DFT results

Compound & Symmetry & Case & Theory & Mean atomic volume [A^3/atom] \\
\hline
Al$_{4}$As$_{3}$Bi & Amm2, No. 38 & - & AM05 & 25 \\
Ba$_{2}$InAsO$_{6}$ & Fm$\bar{3}$m, No. 225 & - & HSE06 & 13 \\
V$_{2}$Pt$_{3}$Pd & Pmm2, No. 25 & - & PBEsol & 14 \\
WF$_{5}$ & C2/c, No. 15 & under biaxial strain of -1.2% in the (001) plane & rVV10 & 14 \\